Computed values

Formula & Space group & Case & Method & Remark & Result \\
\hline
RbTaOCl4 & C2 & - & r2SCAN+rVV10 & - & d$_{NN}$(Ta–O) 1.82 angstrom; d$_{NN}$(Ta–Cl) 2.38 angstrom; d$_{NN}$(Rb–Cl) 3.25 angstrom \\
monoclinic CsCdAsSe$_3$ & P2$_1$/c & self-trapped hole & r2SCAN+rVV10 & - & energy gain upon self-trapping 0.10 eV \\
NaCu(SO4)F & C2/c & (110) surface, ending in O over Na, from the bulk band edges & HSE06 hybrid DFT & - & CBM depth below vacuum 4.24 eV \\
monoclinic LaNb$_3$O$_9$ & P2$_1$/m & (10-1) facet, top layer La, then 2 O, from the bulk band edges & HSE06 hybrid DFT & - & CBM depth below vacuum 2.77 eV \\
monoclinic silicon monotelluride & Cm & - & r2SCAN+rVV10 & - & monolayer EA 3.66 eV; vertical distance between the top and bottom atoms of a layer 4.00 angstrom; bulk interlayer spacing 7.00 angstrom; shortest interlayer contact distance d$_{min}$ 3.88 angstrom \\
Ca3TeO6 & P21/c & Sb on Te's site & r2SCAN with HSE06 band edges & further charges may be stable & ε(0/1-) − E$_v$ 1.39 eV; E$_c$ − ε(0/1-) 4.07 eV \\
ZnWO3F2 & Cmcm & Tm on Zn's site & r2SCAN with HSE06 band edges & further charges may be stable; 4f levels left out & ε(1+/0) − E$_v$ 4.39 eV; E$_c$ − ε(1+/0) 0.65 eV \\
monoclinic ordered ZnGe$_{0.5}$Si$_{0.5}$N$_2$ & P2$_1$ & Co$_{\mathrm{Zn}}$ center, 2a site at (0.08, 0, 0.37) & r2SCAN with HSE06 band edges & - & emission bandwidth at 300 K for electron capture by a center of charge +1 0.45 eV \\
PbFCl-type NdSF & - & S$_{\mathrm{F}}$ center & DD-RSH-CAM & 4f levels left out & ε(1+/1-) − E$_v$ 1.36 eV; E$_c$ − ε(1+/1-) 1.28 eV \\
CaCuO2 & Cmmm & (001) surface, ending in half a plane of Ca over CuO2, from the bulk band edges & r2SCAN meta-GGA & The ionisation energy lies outside the usual range, so it may be wrong & ionisation energy 1.19 eV \\
tetragonal Pt$_4$Si & P4/nmm & (113) facet, top layer 2 Pt, then Si & r2SCAN meta-GGA & - & surface energy 1.65 J/m^2 \\
orthorhombic ordered Hg$_{0.5}$Cd$_{0.5}$S & Pna2$_1$ & (110) facet, top layer HgS, then HgS, from the bulk band edges & HSE06 hybrid DFT & - & CBM depth below vacuum 4.62 eV \\